Crystal	Symmetry	Method	Result
Ta5Ni	Cmmm, orthorhombic	r2SCAN	density 15.85 g/cm³; mean distance to the nearest neighbour 2.728 Å; lattice constant a 3.321 Å; lattice constant b 13.32 Å; lattice constant c 4.565 Å; shortest distance from Ni to another atom 2.697 Å
NbMoCo	I4mm	PBEsol	density 9.664 g/cm³; mean distance to the nearest neighbour 2.591 Å; lattice constant a 2.675 Å; lattice constant c 11.90 Å; mean distance from the Nb site to its 11 nearest neighbours 2.768 Å